Calculated properties

C diffusing along the Cu(111)/TiN(111) CSL interface (Ti termination), 4:3 coincidence cell, rotation angle 30°, TiN strained by -2.4% and -2.4% / r²SCAN (remark: this method missed its lab check; an idealized interface) / activation energy including any defect formation (along [-101]) 0.97 eV / activation energy including any defect formation (along [1-21]) 0.97 eV / activation energy in the easiest direction minus the bulk's -0.19 eV / activation energy in the easiest direction minus the bulk's, plus the segregation energy -2.53 eV
Ru diffusion along the coincidence interface of Rh(111) with Si-terminated 3C-SiC(111), 4:3 coincidence cell, rotation angle 30°, SiC strained by 0.7% and 0.7% / GGA-PBEsol (remark: the same calculation in r2SCAN missed its lab check; an idealized interface) / activation energy including any defect formation (along [-101]) 3.78 eV / activation energy including any defect formation (along [1-21]) 3.78 eV
Sc grain-boundary diffusion in the Σ = 11 (113)[1-10] symmetric tilt GB of FCC Rh / GGA-PBEsol (remark: the same calculation in r2SCAN missed its lab check) / activation energy including any defect formation (along [1-10]) 2.65 eV / activation energy including any defect formation (along [33-2]) 3.45 eV / activation energy in the easiest direction minus the bulk's -1.20 eV / activation energy in the easiest direction minus the bulk's, plus the segregation energy -1.47 eV
bulk diffusion of F in Mo / r²SCAN (remark: this method missed its lab check) / activation energy including any defect formation 0.57 eV
Si solute diffusion in the bcc W lattice / GGA-PBEsol (remark: the same calculation in r2SCAN missed its lab check) / activation energy including any defect formation 4.98 eV
Ag diffusion along the Σ11 (113)[1-10] symmetric tilt grain boundary in fcc Cu / r²SCAN (remark: this method missed its lab check) / activation energy including any defect formation (along [1-10]) 1.35 eV / activation energy including any defect formation (along [33-2]) 1.73 eV / activation energy in the easiest direction minus the bulk's -0.45 eV / activation energy in the easiest direction minus the bulk's, plus the segregation energy -0.70 eV
bulk diffusion of F in Ru / GGA-PBEsol (remark: the same calculation in r2SCAN missed its lab check) / activation energy including any defect formation 1.92 eV
diffusion of O along the fcc Ir Σ5 (210)[001] symmetric tilt GB / r²SCAN (remark: this method missed its lab check) / activation energy including any defect formation (along [001]) 1.18 eV / activation energy including any defect formation (along [1-20]) 1.18 eV / activation energy in the easiest direction minus the bulk's -1.69 eV / activation energy in the easiest direction minus the bulk's, plus the segregation energy -3.05 eV
B diffusing along the Rh(111)/TiN(111) CSL interface (Ti termination), 16:13 coincidence cell, rotation angle 13.9°, TiN strained by -0.4% and -0.4% / RPBE (remark: the same calculation in r2SCAN missed its lab check; an idealized interface) / activation energy including any defect formation (along [-101]) 1.78 eV / activation energy including any defect formation (along [1-21]) 1.78 eV / activation energy in the easiest direction minus the bulk's -0.26 eV / activation energy in the easiest direction minus the bulk's, plus the segregation energy -0.55 eV
hafnium interfacial diffusion at the coincidence-lattice interface of Rh(111) against Al-terminated Al₂O₃(0001) in its α phase, 3:1 coincidence cell, rotation angle 30°, Al₂O₃ strained by -2.2% and -2.2% / r²SCAN (remark: this method missed its lab check; an idealized interface; the cell's two interfaces act on each other across the thin layer) / activation energy including any defect formation (along [-101]) 2.56 eV / activation energy including any defect formation (along [1-21]) 2.56 eV / activation energy in the easiest direction minus the bulk's -0.99 eV / activation energy in the easiest direction minus the bulk's, plus the segregation energy -2.14 eV
Rh self-diffusion along the coincidence interface of Rh(111) with N-terminated wurtzite AlN(000-1), 4:3 coincidence cell, rotation angle 30°, AlN strained by -0.1% and -0.1% / GGA-PBEsol (remark: the same calculation in r2SCAN missed its lab check; an idealized interface) / activation energy including any defect formation (along [-101]) 2.36 eV / activation energy including any defect formation (along [1-21]) 2.36 eV
Si diffusion along the coincident-site Mo(110)/Si₃N₄(0001) heterointerface (β-Si₃N₄), 15:2 coincidence cell, rotation angle 19.5°, Si₃N₄ strained by 3.6% and 1.5% / RPBE (remark: the same calculation in r2SCAN missed its lab check; an idealized interface) / activation energy including any defect formation (along [-111]) 3.44 eV / activation energy including any defect formation (along [1-12]) 3.44 eV / activation energy in the easiest direction minus the bulk's -0.36 eV / activation energy in the easiest direction minus the bulk's, plus the segregation energy -1.06 eV
interfacial diffusion of Si at the W(110)/TiN(111) coincidence interface with N-terminated TiN, 14:13 coincidence cell, rotation angle 0.8°, TiN strained by 0.8% and -2.2% / GGA-PBEsol (remark: the same calculation in r2SCAN missed its lab check; an idealized interface) / activation energy including any defect formation (along [-111]) 3.92 eV / activation energy including any defect formation (along [1-12]) 3.92 eV / activation energy in the easiest direction minus the bulk's -1.07 eV / activation energy in the easiest direction minus the bulk's, plus the segregation energy -1.45 eV